Calculated properties

According to DFT-PBEsol, AlNbO4 (F-43m) has a lowest ω$_{opt}$(Γ) (< 0 if imaginary) of 45.42 cm^-1, a mean high-frequency relative permittivity of 2.314, a zero-frequency electronic refractive index (directional average) of 1.521 and a signed birefringence (n$_{ε}$ − n$_{ω}$) of 0.000.

According to AM05, tetragonal Au3 Rh1 V4 (No. 139) has a density of states N(E) averaged over approximately E$_{F}$ ± 0.2 eV of 0.965 states/eV per atom.